Calculated properties

Task: estimate the r2SCAN meta-GGA result for CsCoS2 [R3m, no. 160] (on the lattice of CsIrS2).
Answer: θ_D^el 314.6 K